DFT results

HISS gives Zn2Cd3Se4Te (Cm) a computed min. direct gap of 1.914 eV.
GGA-PBEsol gives sodium bismuth sulfide (Pm) a G_VRH of 19.18 GPa, a polycrystalline Young's modulus (Hill) of 49.25 GPa, a VRH Poisson's ratio of 0.284, an isotropic aggregate VP of 3.474 km s⁻¹ and a speed of sound (shear waves, polycrystal) of 1.909 km s⁻¹.
r²SCAN predicts that Sc4ZnCdO8 (F-43m) has a conduction-band effective mass of 0.42 m_0.
HSEsol gives AuNiTi2 (P4mm) (ε_biax = +1.2% in the (100) plane) a DOS near EF (about ±0.2 eV) of 0.472 states/eV per atom, an avg. Fermi velocity vF of 4.345 10⁵ m/s, a strain energy Es of 2.797 meV/atom and an average of the two in-plane principal stresses (tension taken as positive) of 2.523 GPa.